Computed values

I* on Rh(111) with 3.0 pre-adsorbed PF3* per nm², surface cell area 1.01 nm² by r²SCAN+rVV10//rev-vdW-DF2 (remark: the same calculation in rev-vdW-DF2 missed its lab check on clean surfaces; the slab's lower magnetic state isn't used) => adsorption energy (negative values indicate binding) -3.61 eV, ΔE_ads relative to the clean surface (positive = weaker adsorption) 0.01 eV